Computed values

- Ca3Pt2Ni7 [R-3m], neutral Ni vacancy (7-fold site), 36-atom cell: PBEsol average DOS within approximately ±0.4 eV of the Fermi level 1.062 states/eV per atom, spin polarization near EF -19.10 %, total magnetic moment per cell 5.761 Bohr magnetons, maximum local spin moment 0.345 Bohr magnetons
- strontium fluorotitanate (SrTiF6) [#166]: PET-MAD-S 1.6+D3(BJ) (machine-learned potential) (remark: without LO-TO splitting) highest-frequency Γ mode without LO–TO splitting 633 cm⁻¹
- CaAu10Cu2 [#2], neutral copper vacancy (V(Cu)), supercell size: 26 atoms: r2SCAN mean radial displacement of the defect's first coordination shell (positive outward) -0.037 Å, maximum host-atom displacement 0.070 Å
- IrPt4Ni5 [#123]: PET-OMat-S (machine-learned potential) bulk modulus K 221 GPa